α-cristobalite SiO2(101) slab with single (Q3) silanols at a coverage of 4.9 nm⁻², C atom (in C3H9Al; bonded to 3 H and Al; C-Al 1.96 Å; one of 2 alike) of the adsorbed product of the step O-SiMe3* + Al2Me6 → O-Al2Me5* + SiMe4 (earlier: SiMe3(NMe2) binds at O-H and loses NMe2 as HNMe2), θ = 0.61 nm⁻² | HSE06 ΔSCF on r2SCAN+rVV10 geometries (remark: its lab check passed, but had no case like this; the product may have lower forms) | C 1s XPS binding energy referred to the vacuum level of the surface before adsorption and calibrated to a single measured peak 289.06 eV